Computed values

According to HSE06, NiRhCo8 (space group #83) has a heat of formation of -0.21 eV per atom. At the PET-OMAD-S (machine-learned potential) level, Sc3Zr (space group #25) shows a heat of formation of -0.01 eV per atom. According to r2SCAN+D4+SOC, AgSbSe3 (space group Cmcm) (remark: doubtful: it includes the strain energy of another functional's geometry) has a heat of formation of -0.07 eV per atom. According to PET-MAD-S 1.6 (machine-learned potential), Pb3Mg2Se2Te3 (space group #44) has a heat of formation of -0.76 eV per atom. At the GAM level, Be2CdZnSe4 (space group #156) shows a heat of formation of -0.27 eV per atom. At the AM05 level, BaSiN2 (space group #64) (remark: doubtful: it includes the strain energy of another functional's geometry) shows a heat of formation of -1.21 eV per atom. According to PET-OMat-S (machine-learned potential), Ag5In (space group C2/m) has a heat of formation of -0.05 eV per atom. According to HSE06, Ni3S (space group Cmcm) (remark: doubtful: it relaxed to a cell whose proportions differ from the given one's by over 8%) has a heat of formation of -0.20 eV per atom. At the r2SCAN level, CsSrInI6 (space group #149) shows a heat of formation of -1.47 eV per atom. According to r2SCAN-L, TiPtS3Te (space group #156) (remark: doubtful: it includes the strain energy of another functional's geometry) has a heat of formation of -0.79 eV per atom. At the optB86b-vdW level, BiAlTe3 (space group #11) (remark: doubtful: it includes the strain energy of another functional's geometry) shows a heat of formation of -0.27 eV per atom. At the PET-OMat-S (machine-learned potential) level, Cd2ZnTe3 (space group #36) shows a heat of formation of -0.46 eV per atom. At the revTPSS level, Ba2CuAl7 (space group #115) shows a heat of formation of -0.18 eV per atom. At the PET-OMat-S (machine-learned potential) level, TlGa3Te4S4 (space group #1) shows a heat of formation of -0.09 eV per atom. At the SevenNet-0 (machine-learned potential) level, Ca3ZnAl3Ga2 (space group #189) shows a heat of formation of -0.40 eV per atom. At the rVV10 level, In2Ga2SSe3 (space group Cm) shows a heat of formation of -0.54 eV per atom. At the vdW-DF2 level, ZrPt2S2Se4 (space group P3m1) (remark: doubtful: it includes the strain energy of another functional's geometry) shows a heat of formation of -0.63 eV per atom. According to LDA, Ti5Ir (space group #65) (remark: doubtful: it includes the strain energy of another functional's geometry) has a heat of formation of -0.36 eV per atom. According to optB88-vdW, TaTi3CN (space group #8) (remark: doubtful: it includes the strain energy of another functional's geometry) has a heat of formation of -1.08 eV per atom. At the MACE-MPA-0 (machine-learned potential) level, NiRuAl2 (space group #119) shows a heat of formation of -0.51 eV per atom. According to MACE-MPA-0 (machine-learned potential), ZrPtGa (space group #194) has a heat of formation of -0.95 eV per atom. According to HSE06, MgAu3B (space group Pm-3m) (remark: doubtful: it includes the strain energy of another functional's geometry) has a heat of formation of 0.02 eV per atom. According to r2SCAN, MgCd2ZnTe4 (space group R3m) has a heat of formation of -0.67 eV per atom. According to PBEsol, ScInSe2 (space group #194) has a heat of formation of -1.19 eV per atom. At the PBEsol level, WCu2Ag (space group #123) shows a heat of formation of 0.24 eV per atom. According to SevenNet-l3i5 (machine-learned potential), SnTl2Se2O8 (space group #166) has a heat of formation of -0.85 eV per atom. According to HSE06, WRh2Ni (space group I4/mmm) has a heat of formation of -0.21 eV per atom. According to PBEsol, In2TeS4 (space group #87) has a heat of formation of -0.40 eV per atom. At the BLYP level, SrZrPbO5 (space group #2) (remark: doubtful: it includes the strain energy of another functional's geometry) shows a heat of formation of -2.45 eV per atom. At the r2SCAN+D3(BJ) level, Ga5N2Sb3 (space group #160) shows a heat of formation of 0.14 eV per atom. According to MACE-MPA-0 (machine-learned potential), Al4InP3Se3 (space group #25) has a heat of formation of -0.65 eV per atom. At the PET-MAD-S 1.6 (machine-learned potential) level, TiCu2Al3 (space group #6) shows a heat of formation of -0.23 eV per atom.